Computed values

* tetragonal Ga1 Hf4 Si1 (space group I422): DFT (PBEsol) volume per atom 18.7 Å³/atom
* tetragonal Mo1 Nb6 Ru1 (space group I4/mmm), (100) face, 11.3 Å film: r2SCAN meta-GGA E_vac − EF 4.38 eV
* hexagonal lead monoselenide (space group P63/mmc), (10-10) face, 14.6 Å film: PET-OMAD-S (machine-learned potential) surface energy per unit area 0.34 J/m^2
* monoclinic As2 Sc3 Se1 (space group C2/c): r²SCAN+rVV10 DOS within ~0.4 eV of EF 0.333 states/eV per atom